We ran r²SCAN+rVV10 shifted to the HSE06 gap on YIn2GaS6 [C2/c] and found that its n (λ = 589 nm, E at 28° to c) is 2.48, its b-axis refractive index at 589 nm is 2.57 and its n(589 nm) at 50° from the a axis is 2.58.